compound  symmetry  system  functional  remark  result
AuSnBi  F-43m  -  r2SCAN  -  volume 27.2 Å³/atom
AuZnIn  F-43m  -  HSE06  without LO-TO splitting  highest phonon wavenumber at q = 0 (without LO–TO splitting) 138 cm-1
Co₂GaGe  Fm3̄m  +4.5% biaxial strain in the (001) plane, other dimensions held  HSE06  without LO-TO splitting  highest phonon wavenumber at q = 0 (without LO–TO splitting) 188 cm-1
InAl₃P₂Sb₂  R3m  +0.5% biaxial strain in the (0001) plane  HSE06  -  volume 26.2 Å³/atom
Sn₄Cd₂SeTe₅  P3m1  -  PET-OMat-S (machine-learned potential)  without LO-TO splitting  highest phonon wavenumber at q = 0 (without LO–TO splitting) 129 cm-1
Bi₂O₂S  Pnnm  at 4 GPa  AM05  -  volume 16.7 Å³/atom
SrAg₂GaSn  I4mm  -  SevenNet-0 (machine-learned potential)  without LO-TO splitting  highest phonon wavenumber at q = 0 (without LO–TO splitting) 155 cm-1
SrMgZnGa₂  I4̄m2  +1.5% biaxial strain in the (110) plane  rev-vdW-DF2  -  calculated energy gap 0.00 eV